First-principles data

## hydroxylated m-ZrO₂(1̄11) with 4.5 bridging OH/nm², reaction O-H* + Hf(OtBu)4 → O-Hf(OtBu)3* + tBuOH (Hf(OtBu)4 = tetrakis(tert-butoxo)hafnium), 1.33 nm² supercell
optB88-vdW//r2SCAN+rVV10 results
remark: not checked against measurements
ΔEr for forming the adsorbed products from the non-interacting reactants: -2.26 eV
overall reaction energy, separated reactants to separated products: -1.57 eV
E(separated products) − E(separated reactants), with the surface annealed: -1.75 eV
desorption energy of the gaseous by-product: 0.70 eV

## the gas-phase ion-pair formation e⁻ + SnH3(NCO) → SnH2(NCO)⁺ + H⁻ + e⁻
ωB97M-V//ωB97X-D3(BJ) results
remark: not checked against measurements
0 K thermochemical threshold energy: 10.15 eV

## pristine am-InGaZnO₄ surface, F atom (bonded to W; one of 4 alike) of intact adsorbed WF6, surface concentration Γ = 0.86 nm⁻²
HSE06 ΔSCF on r2SCAN+rVV10 geometries results
remark: its lab check passed, but had no case like this; one small patch, and a learned potential made the glass; partly dissociated, with a bond stretched by over 18%; a bond of the surface opens; less sure, as electrons probably drifted into a level that the hole pulls down
F 1s binding energy (referenced to the vacuum level of the adsorbate-free surface, calibrated to one measured line): 691.52 eV

## one H atom captured in an O vacancy in a-InGaZnO_x (In:Ga:Zn = 2:3:1), site-averaged
HSE06 (relaxed in HSE06) + transition-state theory with r2SCAN prefactors results
remark: a learned potential made the glass; not checked against measurements; in r2SCAN it would probably ionise first at some sites
log₁₀ Γ (Γ in s⁻¹), minimum-barrier hop from metal-bonded H to hydroxyl, charge +1, T = 100 °C: -3.3
log₁₀ Γ (Γ in s⁻¹), minimum-barrier hop from metal-bonded H to hydroxyl, charge +1, T = 250 °C: 1.4
log₁₀ Γ (Γ in s⁻¹), minimum-barrier hop from metal-bonded H to hydroxyl, charge +1, T = 400 °C: 4.0

## sapphire (Al₂O₃), gadolinium incorporated on the aluminum sublattice, neutral defects, 1 × 10²⁰ cm⁻³, directionally averaged
PBEsol (partly with r2SCAN force constants) + T-matrix and Boltzmann transport results
remark: the same calculation in r2SCAN missed its lab check; may not be converged in the phonon mesh
LTC at 300 K with the defect modelled solely by its mass difference ΔM: 26.6 W/m·K
lattice thermal conductivity κL at 300 K including only the force-constant perturbation of the defect: 28.4 W/m·K

## amorphous In-Ga-Zn-O (In:Ga:Zn = 3:1:1), In atom (bonded to 6 O at 2.17 to 2.30 Å), quenched structure 2, no defects
LAK on r2SCAN geometries results
remark: such values missed their lab check, which had only other elements; a learned potential made the glass; the sign means little, as η is near 1
¹¹⁵In quadrupolar coupling constant C_Q: 103 MHz

## perovskite SrTiO3 with 4 Ba for Sr in 8 formula units, one quasi-random cell, (001) film clamped to the lattice of SrRuO3, space group P42mc, pseudocubic axes a ≤ b, single domain at 0 K and fixed strain
GGA-PBEsol results
remark: the same calculation in r2SCAN+rVV10 missed its lab check; for one orientation of the dopants; the cell is polar, so this may be a frozen ferroelectric's response; omits the quantum motion that keeps real SrTiO3 non-polar
effective out-of-plane k value over ±1 MV/cm: 40.0
out-of-plane induced polarization at 1 MV/cm (stiffer sense): 3.19 μC/cm2
out-of-plane Wst at 1 MV/cm (stiffer field polarity): 1.54 J/cm³

## otherwise H-covered Si(001)-2×1, band of the antisymmetric deformation of SiH3 bonded to Si (mixed with the antisymmetric deformation of SiH3 bonded to Ge; 2 modes per cell) at the reacting site after the step Si2H6(g) → SiH3* + SiH3* (at neighbouring atoms of two dimers in one row (bare Si and bare Ge)), 2.4 nm² cell
r2SCAN+rVV10 results
remark: not checked against measurements; this method's intensities are noisy on Si and Ge, and weak ones by twofold or more; the product may have lower forms
infrared intensity per cell for polarization perpendicular to the surface: 2.1 km/mol